Calculations on the (100) face of monoclinic Sr<sub>3</sub>Ni<sub>2</sub>In<sub>3</sub> [C2/m] with r2SCAN (remark: on the first side of (100), with the saddle 0.51 eV below the gas) yield a barrier to splitting gaseous H2O in r2SCAN of 0.00 eV. With r2SCAN, we obtain for the (112) face of tetragonal Ti<sub>3</sub>Pd<sub>5</sub> [P4/mmm] a surface energy of 1.86 J/m2. Calculations on tetragonal ordered Mg<sub>0.5</sub>Hg<sub>0.5</sub>SiAs<sub>2</sub> [I-4] with a fit to the RPA's screening (on r2SCAN's bands) yield an inverse range of the screening of 1.18 Å⁻¹. With r2SCAN+rVV10, we obtain for the (114) face of tetragonal ordered HgSn<sub>0.5</sub>Si<sub>0.5</sub>As<sub>2</sub> [I-4] a surface energy of 0.68 J/m2. Calculations on the (11-23) surface of Hf2AuAl3 [R-3m] with r2SCAN yield a surface energy of 1.88 J/m2. Calculations on hexagonal Zr<sub>5</sub>Sn<sub>3</sub>C [P6<sub>3</sub>/mcm] with PBEsol yield a shear modulus of 80 GPa and a Young's modulus of 198 GPa. Calculations on orthorhombic Ti<sub>3</sub>Zn<sub>2</sub>Ga [Cmmm] with r2SCAN yield a shear modulus of 65 GPa and a Young's modulus of 165 GPa. Calculations on Na12Cd7In [R-3] with r2SCAN+rVV10 yield a net magnetic moment of 0.00 μB/atom. With r2SCAN+U, we obtain for rhombohedral GaMoF<sub>6</sub> [R-3] (remark: the magnetic order is undecided) a net magnetic moment of 0.38 μB/atom. Calculations on cubic Ta<sub>6</sub>RhAu [Pm-3] with r2SCAN yield a surface energy of the lowest termination of the easiest face of 2.02 J/m² and a work function of the lowest termination of the easiest face of 4.78 eV. With r2SCAN, we obtain for the (111) face of monoclinic Sr<sub>4</sub>Cu<sub>2</sub>O<sub>7</sub> [C2/m] a surface energy of 0.68 J/m2. With r2SCAN, we obtain for neutral V<sub>Co</sub> in cubic FeCo<sub>3</sub> [Fm-3m] (in the cobalt-rich limit) a formation energy of 1.56 eV. With r2SCAN, we obtain for TlP [F-43m] a volume of 27.6 Å³/atom. Calculations on the (010) face of monoclinic TaON [C2/m] with r2SCAN yield a surface energy of 1.11 J/m2. Calculations on the (0001) face of mu-phase Ta<sub>7</sub>Fe<sub>6</sub> with RPBE yield an adsorption energy of H by RPBE of -0.79 eV, an adsorption energy of OH by RPBE of -1.56 eV and an adsorption energy of H less that of OH by RPBE of 0.76 eV. With HSE06, we obtain for hexagonal Ca<sub>3</sub>SbBO<sub>3</sub> [P6<sub>3</sub>/mmc] a computed least direct gap of 3.24 eV.